Compound	Space group	Method	Result
monoclinic La5As2O10Br	C2/m, monoclinic	r2SCAN shifted to the HSE06 gap	n(0) 2.01; high-frequency relative permittivity 4.04; refractive index at a wavelength of 589 nm 2.05; long-wavelength Δn 0.067; double refraction for 589 nm light 0.072; V-number 33
rhombohedral thallium lead indium iodide Tl3PbIn3I8	R-3m, rhombohedral	r2SCAN+rVV10	theoretical Eg^dir 1.72 eV; theoretical energy gap including spin-orbit interaction 1.42 eV
tetragonal zirconium manganese boride Zr2MnB2	P4/mbm, tetragonal	r2SCAN	average volume of zirconium atoms by Bader partitioning 13.2 Å³; average volume of manganese atoms by Bader partitioning 14.6 Å³; average volume of boron atoms by Bader partitioning 13.0 Å³
MnRh6Sn	P4/mmm	r2SCAN	Vzz(Mn) 0.51 ×10²¹ V/m²; EFG asymmetry parameter η at the Mn site 0.29; unsigned quadrupole coupling constant (QCC) of Mn 4.04 MHz; highest Mn NQR frequency 1.19 MHz; Vzz(Sn) 0.38 ×10²¹ V/m²; EFG asymmetry parameter η at the Sn site 0.95
monoclinic CsBSe3	P21/c, monoclinic	r2SCAN+rVV10	conduction-band density-of-states effective mass 4.0 m₀; NC (300 K) 2e+20 cm^-3; splitting between the lowest and second-lowest conduction bands 0.00 eV; effective mass of a hole (m*h) 1.4 m₀; effective hole mass for density of states calculations 2.0 m₀; VB effective density of states at 300 K 7e+19 cm^-3
hexagonal potassium calcium bismuth fluoride KCaBiF6	P-6, hexagonal	r2SCAN	minimum bismuth–fluorine bond distance d_min 2.37 angstrom; minimum calcium–fluorine bond distance d_min 2.37 angstrom; minimum potassium–fluorine bond distance d_min 2.52 angstrom
SrCu5Si2	Immm	r2SCAN	formation energy -0.17 eV/atom
orthorhombic Cs2Pd3Po4	Fmmm, orthorhombic	r2SCAN+SOC	spin splitting ΔEVB 0.00 meV; spin-splitting parameter α of the valence band 0.00 eV Å; magnitude of the conduction-band spin splitting 0.00 meV; k-linear conduction-band spin-splitting coefficient 0.00 eV Å
Pt2AgGe4	C2/m	r2SCAN	Im ε_inter at ħω = 3 eV 15; Im ε_inter at ħω = 5 eV 7.0
Y6Pd5Sn	Cmmm	r2SCAN	formation energy -0.85 eV/atom
PtCuAl3	P21/m	r2SCAN	elastic constant C11 284 GPa; elastic constant C12 80.1 GPa; elastic constant C13 76.2 GPa; elastic constant C22 215 GPa; elastic constant C23 86.8 GPa; elastic constant C33 188 GPa
Ba2YCrO6	Fm-3m	r2SCAN+U	elastic constant C11 175 GPa; elastic constant C12 137 GPa; elastic constant C44 73.8 GPa
orthorhombic potassium europium bromide KEuBr3	Cmcm, orthorhombic	r2SCAN+rVV10	formation energy -2.18 eV/atom
hexagonal bismuth indium oxide BiInO2	P63/mmc, hexagonal	r2SCAN	elastic constant C11 199 GPa; elastic constant C12 90.5 GPa; elastic constant C13 66.0 GPa; elastic constant C33 299 GPa; elastic constant C44 19.6 GPa
orthorhombic intermetallic CaPdAu	Imma, orthorhombic	r2SCAN	σ_abs/V for a small spherical nanoparticle in water at λ = 400–700 nm 23 μm²/μm³; σ_abs/V for a small spherical nanoparticle in water at λ = 700–1350 nm 4.5 μm²/μm³
orthorhombic intermetallic Nb2RuIr3	Cmmm, orthorhombic	r2SCAN	elastic constant C44 97.0 GPa; elastic constant C55 205 GPa; elastic constant C66 220 GPa
tetragonal intermetallic Ba2MgZnBi4	I-4m2, tetragonal	r2SCAN+rVV10	Re εr at 633 nm wavelength 9.7; ε″(633 nm) 5.9
orthorhombic calcium yttrium sulfide Ca3YS4	Pmmm, orthorhombic	r2SCAN	unscreened Drude ħω_p 3.32 eV; lowest principal unscreened plasma frequency 2.95 eV; energy of the lowest plasmon mode 1.69 eV; photon-energy span of the clear window above the plasmon 2.27 eV; fraction of incident sunlight absorbed by an opaque specimen 68 %; daylight transmittance of a 10 nm film 94 %
brownmillerite Ca2FeGaO5	-	r2SCAN+U	average volume of calcium atoms by Bader partitioning 11.7 Å³; average volume of iron atoms by Bader partitioning 7.4 Å³; average volume of gallium atoms by Bader partitioning 9.2 Å³; average volume of oxygen atoms by Bader partitioning 14.2 Å³
orthorhombic intermetallic Ca2AuZn	Amm2, orthorhombic	r2SCAN	density of states at the Fermi level 0.63 per eV per atom
MnPd2F8	C2/c	r2SCAN+U	formation energy -1.83 eV/atom
triclinic PdC10N2H10Cl6	P-1, triclinic	r2SCAN+rVV10	electron band mass 4.20 m₀
FrCOF3	P21/c	r2SCAN	volume 19.4 Å³/atom
orthorhombic Ba2SiN2	Cmce, orthorhombic	r2SCAN	volume 21.8 Å³/atom
Ag3F2	I4/mmm	r2SCAN	formation energy -0.94 eV/atom
hexagonal Tm5Si3C	P63/mcm, hexagonal	r2SCAN	density ρ 8.33 g/cm^3
orthorhombic yttrium silver sulfide Y2AgS	Cmcm, orthorhombic	r2SCAN	reflectance (λ = 450 nm) 30 %; reflectance (λ = 550 nm) 55 %; reflectance (λ = 633 nm) 66 %; reflectance (λ = 650 nm) 67 %
BaIrZn2Al	P4/mmm	r2SCAN	Vzz(Ba) 0.60 ×10²¹ V/m²; EFG asymmetry parameter η at the Ba site 0.00; unsigned quadrupole coupling constant (QCC) of Ba 3.44 MHz; highest Ba NQR frequency 1.72 MHz; Vzz(Zn) -16.5 ×10²¹ V/m²; EFG asymmetry parameter η at the Zn site 0.00
monoclinic intermetallic Ba8PdPtAu2	P2/m, monoclinic	r2SCAN	Vzz(Pd) -2.65 ×10²¹ V/m²; EFG asymmetry parameter η at the Pd site 0.58; unsigned quadrupole coupling constant (QCC) of Pd 42.3 MHz; highest Pd NQR frequency 12.0 MHz
orthorhombic intermetallic Sc6Fe	Pnma, orthorhombic	r2SCAN	average Bader charge of Sc 0.67 e; average Bader charge of Fe -3.62 e
hexagonal magnesium nickel germanide MgNi3Ge2	P63/mmc, hexagonal	r2SCAN	Re εr at 633 nm wavelength -3.5; ε″(633 nm) 16
tetragonal intermetallic MgNbIr2	I4/mmm, tetragonal	r2SCAN	theoretical energy gap including spin-orbit interaction 0.00 eV